Simulation summary

Task: estimate the HISS result for an N dangling bond (backed by three Ga) with added F near the interface of Al2O3 on GaN(0001) (1.3 Å inside GaN from interface 2, Al₂O₃/GaN on the (0001̄) N face) (remark: one site in one model; the site was built around H, so may be tight; a lower structure may be missing; the passivant doesn't stay bonded at the defect; the defect moves or rebonds away from this site; not checked against measurements).
Answer: energy of reaction for passivation, with the atomic chemical potential fixed by F₂ molecules and EF at the centre of the GaN band gap (negative if energy is released) -1.86 eV and passivation reaction energy (negative if exothermic) from HF, releasing 1/2 H2 (Fermi level at mid-gap of GaN) 1.18 eV

Task: estimate the r2SCAN result for a-Ga-Zn-O (Ga:Zn = 1:1) containing an H_i defect (independent structural model 1 with 162 atoms) (remark: a learned potential made the glass; the activation energy is too high, to judge by measurements).
Answer: long-range Em from the lowest-energy site in the +1 charge state 1.22 eV

Q: What does rev-vdW-DF2//r2SCAN+rVV10 give for the reaction BH2* → BH* + H* (decomposition of an adsorbed fragment; the group's H moves to a surface Si atom that is three or more bonds from its site, and its B atom bonds to a surface Si atom that is two bonds from its site) at the two atoms of one dimer (Si-BH2 and Si-H) on otherwise clean silicon (001)-(2×1) surface (surface supercell of 2.36 nm²) (remark: not checked against measurements; a bare dimer is flat rather than buckled in some state; the surface rearranged as it relaxed)?
A: The reaction energy (ΔE_rxn) is -0.25 eV and the reaction energy for forming the product at the most favorable site found is -0.63 eV.

Q: What does r2SCAN+rVV10 give for ferroelectric t-PbTiO₃(001) (P4mm) between (001)-oriented palladium plates with no voltage across them (17 cation planes thick, ending in TiO2, fcc Pd strained to fit the film, abrupt single-domain model) (remark: not checked against measurements; carriers spilled into the film in r2SCAN+rVV10, so barriers and fields reflect a pinned band edge, not the interface)?
A: The out-of-plane polarization at the film center normalized to the bulk value is 82 %.

Q: What does r2SCAN give for hydrogen in an interstitial position in o-hafnium(IV) oxide (space group Pca2₁, #29) (μ_tot(q = +1) = 0 μB, μ_tot(q = 0) = 1 μB) (remark: one charge is never the lowest (negative U); this method missed its lab check)?
A: The charge-state transition level (0/+) referenced to the VBM is 4.60 eV and the donor ionization energy (0/+) is 0.34 eV.

Q: What does rev-vdW-DF2 give for cyclo[CH(SiH₃)CHCHCHCH](ads) on CoSi(100), Co/Si-terminated (remark: some starts fell apart, so it may be short-lived)?
A: The adsorption zero-point energy difference, adsorbed minus free state is -0.01 eV, the net Bader charge of the adsorbate is -0.17 e, the work function change upon adsorption at one adsorbate per 1.17 nm² is -0.36 eV and the highest-frequency harmonic mode of the adsorbate is 3110 cm⁻¹.

Task: estimate the PBEsol on rescaled r2SCAN geometries result for a freestanding 0.4 nm (010) film of ruthenium silicide Ru₂Si (space group Pnma, #62) (2 ML thick) (remark: not checked against measurements).
Answer: energy per atom relative to the bulk crystal at 0 K 1.029 eV/atom and energy relative to bulk, normalised to the nominal surface area (T = 0 K) 2.56 J/m²

Task: estimate the transition-state theory on ωB97M-V//r2SCAN+rVV10 result for the reaction H(g) + Cl* → HCl(g) (abstraction by a radical) at a surface Si atom on otherwise hydrogen-covered 4H-SiC(112̄0) (H* on an C next to the site, 1.07 nm² cell) (remark: r2SCAN+rVV10 missed its lab check on barriers).
Answer: decadic logarithm of the rate per available site in 1/s, from the gas phase over the barrier, at 1 Torr and 1100 °C 2.5, decadic logarithm of the rate per available site in 1/s, from the gas phase over the barrier, at 1 Torr and 1350 °C 3.0 and decadic logarithm of the rate per available site in 1/s, from the gas phase over the barrier, at 1 Torr and 1600 °C 3.3

Q: What does PBE0-D3(BJ)//ωB97X-D3(BJ) give for the gas-phase dissociation MgH(NMe2) → MgH + NMe2 (remark: not checked against measurements)?
A: The dissociation energy at 0 K is 2.69 eV.

Q: What does HSE06 on r2SCAN+rVV10 geometries give for a free-standing (110) film of 8 cation layers cut from tetragonal (P42/nmc) Hf0.5Zr0.5O2 (indexed on a 3.6 × 3.6 × 5.2 Å cell, Hf and Zr in alternate planes, with 2 H2O taken up on each face per 26 Å² cell) (remark: not checked against measurements)?
A: The relative energy of the parent bulk polymorph, referenced to bulk monoclinic P21/c is 124.8 meV per cation.

Q: What does PBEsol give for Cr on Ir's site at the 1/2⟨110⟩ edge dislocation in Ir (space group Fm-3m) (Burgers vector 1/2⟨110⟩, line along ⟨112⟩, glide plane (111), one defect per 9.4 Å of line)?
A: The dNN(Cr) in the bulk is 2.67 Å and the Löwdin atomic charge on Cr (bulk) is 0.29 e.

Task: estimate the r2SCAN-D4//ωB97X-D3(BJ) result for gaseous OsCl4 (name: osmium tetrachloride) (remark: not checked against measurements).
Answer: vertical electron detachment energy of the anion 4.06 eV

Task: estimate the HSE06 result for an O vacancy near the interfaces of Hf₀.₅Zr₀.₅O₂ over SiO₂ on Si(001) (1.8 Å into the amorphous Hf0.5Zr0.5O2 from interface 3, the second interface of SiO2 with Hf0.5Zr0.5O2, at a site bonded to 1 Hf + 1 Si) (remark: one site in one model).
Answer: net spin magnetic moment in charge state +2 0.00 Bohr magnetons and minimum cross-vacancy Si-Hf distance, q = +2 4.96 Å

Q: What does r2SCAN+rVV10//rev-vdW-DF2 give for the elementary step cyclo[CH₂CH₂CH₂CHCH₂CH₂CHCH]* → 1,5-COD* + H* over Rh(211) (cod: 1,5-cyclooctadiene) (remark: the same calculation in rev-vdW-DF2 missed its lab check; the slab's lower magnetic state isn't used)?
A: The reaction barrier measured from the adsorbed reactant is 0.29 eV.

Task: estimate the r2SCAN ΔSCF on r2SCAN+rVV10 geometries result for an F atom (in F3Si; bonded to Si, and to Zr of the surface) of reacted SiF4 (split into F3Si (on O and Zr) and F (on Zr)) on bare (1̄11) surface of monoclinic ZrO₂ (θ = 0.75 nm⁻²) (remark: not checked against measurements; other products may be lower).
Answer: F 1s XPS chemical shift referenced to the F atom bonded to Si in the free SiF₄ molecule -1.70 eV, initial-state component of the F 1s binding energy shift with respect to F bound to Si in gaseous SiF₄ 0.24 eV and F 1s BE shift due to final-state effects, referenced to F bound to Si in SiF₄ vapor -1.94 eV

Q: What does LAK on r2SCAN geometries give for an In atom (bonded to 6 O and 1 H; to 6 O without the defect; 2.32 Å from the defect) at interstitial H (charge -1; as H on metal; nearest metals Ga at 1.5 Å, In at 2.3 Å, In at 2.9 Å, In at 3.1 Å and In at 3.3 Å) in amorphous In-Ga-Zn oxide (In:Ga:Zn = 2:1:1) (remark: such values missed their lab check, which had only other elements; a learned potential made the glass; usually not the lowest form at this charge; includes a lasting rearrangement of the glass)?
A: The quadrupole coupling constant C_Q of ¹¹⁵In is 168 MHz.